formula; symmetry; system; method; result
Co2AgPd; P2_1/m, no. 11; at the lattice parameters of Co2NiPd; r2SCAN; total magnetic moment per atom 1.0 Bohr magnetons per atom
Ba4Pt; Pm-3m; +0.75% biaxial strain in the (001) plane; optB88-vdW; electronic density of states near the Fermi level (within about 0.2 eV) 0.782 states/eV per atom
KH2I; P2_1/m, no. 11; -; HSE06+D3(BJ); calculated electronic band gap 5.5 eV
BaCoNi3O8; R-3m; -; r2SCAN; lowest zone-center optical phonon frequency (negative if imaginary) -466.5 cm^-1